DFT results

Li12 N39 Zr26 in P-3 by DFT (r2SCAN) → average volume per atom 12.1 Å³/atom
N36 Zn17 Zr18 in P3m1 by DFT (r2SCAN) → average volume per atom 12.4 Å³/atom